PBEsol run on ScVSn₂ [Pmn2₁] finished: enthalpy of formation = -0.2 eV atom⁻¹
PBEsol run on MgS [P6₃mc], (101̄0) surface, film thickness 7.0 Å (remark: doubtful: it includes the strain energy of another functional's geometry) finished: surface energy σ = 0.6 J m⁻²
PBE run on CuIr₂S₄ [I4₁/amd], neutral carbon in an interstitial position (Cᵢ), simulation box of 28 atoms finished: electronic density of states near the Fermi level (within about 0.4 eV) = 0.274 states/eV per atom
PBEsol run on ScVSi2S2 [P4mm], Al substituting for Si, 1 in 8 finished: electronic density of states near the Fermi level (within about 0.4 eV) = 0.452 states/eV per atom
MS2 run on SnGeSi [P3m1], neutral germanium vacancy (V_Ge) (next to 1 Ge and 3 Sn), 24-atom host supercell, chemical potentials taken from the elemental phases finished: defect formation energy = 1.8 eV
PBE run on antifluorite Li₂S finished: static k value = 8
PET-OMAD-S (machine-learned potential) run on Ru2GaAl [P4/mmm] finished: Voigt–Reuss–Hill shear modulus = 94.93 GPa, Young's modulus E in the Hill approximation = 247.0 GPa, elastic stiffness constant C11 = 299.1 GPa, elastic stiffness constant C12 = 160.3 GPa, elastic stiffness constant C13 = 161.4 GPa, elastic stiffness constant C33 = 297.3 GPa
r²SCAN+D3(BJ) run on Mo₄S₄SeTe₃ [P3m1], neutral sulfur vacancy (V_S) (site 1 of 4), simulation box of 36 atoms finished: mean outward relaxation of the nearest neighbours around the defect = 0.056 angstrom, maximum host-atom displacement Δr_max = 0.151 angstrom
LDA run on AuAl [P2₁/m] finished: electronic density of states near the Fermi level (within about 0.4 eV) = 0.260 states/eV per atom
PBEsol run on ordered NbW₀.₅Mo₀.₅ [Cmmm], (010) surface, film thickness 6.8 Å finished: surface energy σ = 2.9 J m⁻²
PBEsol+D3(BJ) run on CuZn₂GaSe₄ [R3m], (0001) biaxial strain ε∥ = +1%, ordered-cell indexing finished: electronic density of states near the Fermi level (within about 0.4 eV) = 0.210 states/eV per atom
PET-OMat-S (machine-learned potential) run on RuPtCu₂Al₈ [C222], neutral aluminum vacancy (V_Al) (next to 11 Al, 2 Cu, 1 Pt and 1 Ru), 36-atom host supercell, chemical potentials taken from the elemental phases finished: defect formation energy = 1.3 eV
PBEsol run on BN [P6̄m2], atomically thin sheet, 4 ML (remark: doubtful) finished: conduction band minimum below the vacuum level = 1.7 eV [experimental value: BN (cubic, F-43m): electron affinity = -0.3 eV]
HSE06 run on Sb₂SSeTe, atomically thin sheet (remark: doubtful) finished: conduction band minimum below the vacuum level = 4.8 eV
r2SCAN run on Ba₂H₃NO₆ [P6̄2m], substitutional lanthanum on the barium site (La_Ba), on 1 of 4 sublattice sites finished: net spin magnetisation per cell = 1 μB, largest local magnetic moment (spin contribution) = 0.255 μB
MACE-MPA-0+D3(BJ) (machine-learned potential) run on YScInN3 [P3m1] finished: enthalpy of formation = -1.2 eV atom⁻¹
PBE run on Nb₂W₃Mo₂ [C2/m], (100) surface, film thickness 14.8 Å finished: calculated band gap Eg = 0.0 eV
vdW-DF-C09 run on GaS [R-3m], In substituting for Ga, 1 in 14 (remark: doubtful: it includes the strain energy of another functional's geometry) finished: energy of substitution = 0.4 eV
PBEsol run on Eu₂Cl₃F [Pn3̄m] (remark: doubtful: the cell and its end members may not have kept one structure) finished: formation energy referenced to the Fm3̄m phases of EuF₂ and EuCl₂ = 121.8 meV/atom
HSE06@PBE run on α-cristobalite-like CO₂, (100) surface, film thickness 8.1 Å finished: calculated smallest direct gap = 6.917 eV
PBE run on VFe₂Al [Immm], substitutional zinc on the iron site (Zn_Fe), doped with 6.25% zinc and biaxially strained by +2% in the (110) plane finished: lattice parameter a = 3.998 angstrom, cell parameter along the b axis = 4.125 angstrom, unit cell dimension c = 5.833 angstrom, average nearest-neighbor distance at the 8-coordinate dopant site = 2.545 angstrom, relative change in volume per atom = 0.662 %
PBEsol run on NiCu₂ [Fm3̄m], (111) surface, film thickness 6.3 Å (remark: doubtful: it includes the strain energy of another functional's geometry) finished: surface energy σ = 0.9 J m⁻²
EAM (force field) run on AgCuAl₂ [Imm2], (100) surface, film thickness 4.4 Å finished: surface energy σ = 1.3 J m⁻²
vdW-DF2 run on thortveitite-type In₂Ge₂O₇ [C2/m], (110) surface, film thickness 15.7 Å (remark: doubtful: it includes the strain energy of another functional's geometry) finished: surface energy σ = 0.6 J m⁻²